{"compound": "amorphous InGaZnO4 (cooled at 3 K/ps)", "system": "O atom (bonded to 1 In, 1 Ga and 1 Zn; 3.10 Å from the defect) at an O vacancy holding one H (charge -1; as H on metal; the missing O was bonded to 2 In and 1 Zn; nearest metals In at 1.8 Å, In at 1.8 Å, Zn at 2.0 Å, Ga at 3.0 Å and Ga at 3.4 Å)", "method": "LAK on r2SCAN geometries", "remark": "such values missed their lab check; a learned potential made the glass; metals trap two of the electrons, and in HSE06 such forms are almost never as stable as charge +1", "quadrupole coupling C_Q of ¹⁷O [MHz]": 3.80}